First-principles data

formula, symmetry, system, theory, remark, substitution energy E_sub [eV]
La2PdZn, P21/m, "Al substituting for Zn, 1 in 8", r2SCAN+SOC, doubtful: it includes the strain energy of another functional's geometry, 0.02
La2Ag2O5, "C2/m, no. 12", "Ag-site Hg, 1/8 substitution", BLYP, doubtful: it includes the strain energy of another functional's geometry, -0.33